{"compound": "Sc4RhGa3", "space_group": "P4/mmm", "method": "r2SCAN meta-GGA", "distance between the nearest scandium and rhodium atoms [Å]": 2.80, "distance between the nearest scandium and gallium atoms [Å]": 2.87}
{"compound": "AuGeTe", "space_group": "Pca21", "method": "r2SCAN meta-GGA", "principal EFG component Vzz at the Ge site [×10²¹ V/m²]": 4.04, "Ge-site field-gradient asymmetry parameter": 0.30, "magnitude of e²qQ/h at the Ge site [MHz]": 19.1, "maximum germanium nuclear quadrupole resonance (NQR) frequency [MHz]": 3.16, "principal EFG component Vzz at the Te site [×10²¹ V/m²]": -6.60, "Te-site field-gradient asymmetry parameter": 0.64}